We ran r²SCAN on Li₂PbGeCl₆ (R3) and found that its calculated largest spacing between adjacent energy levels near the Fermi level is 4.155 eV and its calculated electronic gap between occupied and empty levels is 4.155 eV.
When KBa2BiO (P2/m) is calculated with r²SCAN, the calculated largest spacing between adjacent energy levels near the Fermi level is 0.540 eV and the calculated electronic gap between occupied and empty levels is 0.540 eV.
We ran r2SCAN+SOC on the (110) Ta₂MoGa surface (P4/mmm) (7.0 Å thick film) and found that its DOS within ~0.2 eV of EF is 0.674 states/eV per atom.
When Cu substituting for Cr in WMo3CrC5 (Amm2) (1 in 5) is calculated with GGA-PBEsol, the DOS within ~0.4 eV of EF is 0.291 states/eV per atom.
When La₂AgAs₂S (C2/m) is calculated with HSE, the calculated density is 6.231 g/cm3, the avg. NN distance rNN is 2.659 Å, the a-axis lattice constant is 15.90 Å, the unit-cell edge length b is 4.660 Å, the length of lattice vector c is 10.84 Å and the interaxial angle β in the conventional cell is 131.1 degrees.
When substitutional K on the Sr site (K_Sr) (12-fold site) in Sr₃In₁₁ (C2/m) (on 1 of 6 sublattice sites) is calculated with vdW-DF-cx, the DOS within ~0.4 eV of EF is 0.386 states/eV per atom.
When substitutional Cr on the Ga site (Cr_Ga) in hexagonal InGaO₃ (P6₃/mmc) (on 1 of 6 sublattice sites) is calculated with HSE, the net spin magnetic moment per cell is 3 μB and the maximum site-projected spin moment is 2.827 μB.
We ran GGA-PBEsol on the neutral Si vacancy (V_Si) (site 1 of 14) in GeSi₇ (P1) (cell size N_atoms = 32) and found that its mean outward displacement of first-shell atoms from the defect site is -0.213 Å and its largest displacement of a host atom is 0.396 Å.
We ran DFT-LDA on the (001) Cs₂MoO₂S₂ surface (C2/c) (8.7 Å thick film) and found that its calculated electronic band gap is 2.31 eV.
When neutral antisite Fe on the Sn sublattice (Fe_Sn) in Y₃FeAl₃Sn₂ (P6̄2m) (27-atom supercell, elemental reference states) is calculated with PET-OMat-S (machine-learned potential), the formation energy is 2.17 eV.
When K substituting for Rb in RbBeCl3 (C2/m) (1 in 6) is calculated with HSE, the a-axis lattice constant is 11.38 Å, the unit-cell edge length b is 8.857 Å, the length of lattice vector c is 5.436 Å, the mean distance between the dopant and its 14 nearest neighbours is 3.678 Å and the relative change in volume per atom is -1.012 %.
We ran rev-vdW-DF2 on ZrW₂MoS₈ (Pmm2) and found that its reflectance (589 nm) is 35.35 %, its RI at 589 nm is 3.809, its k at 589 nm is 0.662, its RI at 193 nm is 1.969 and its k at 193 nm is 2.274.
When the (100) KNaGdTaO₅ surface (P4/nmm) (5.6 Å thick film) is calculated with GGA-PBEsol, the calculated electronic band gap is 2.70 eV.
When substitutional Sn on the Ga site (Sn_Ga) in Sc₂Ni₄GaGe₃ (P4̄m2) (on 1 of 4 sublattice sites) is calculated with r2SCAN+rVV10, the ΔE_sub is 0.90 eV.
We ran r2SCAN+D3(BJ)-ATM on the neutral La vacancy (V_La) in LaRuNAs (P4/nmm) (cell size N_atoms = 32) and found that its DOS within ~0.4 eV of EF is 0.379 states/eV per atom.
When the (010) surface of Pb3SSe2 (C2/c) (19.2 Å film) is calculated with DFT-LDA (remark: doubtful: the gap is so narrow that the bands may be crossed or inverted), the calculated electronic band gap is 0.06 eV.